| Formula | Symmetry | Method | Computed band gap [eV] |
|---|---|---|---|
| SrGa4O7 | C2/c | r²SCAN0 | 5.6 |